First-principles data

compound  space group  theory  total energy with respect to the P-31c-ordered phase [meV/atom]
YGeTaO6  P-31m, No. 162  DFT (PBEsol)  9.096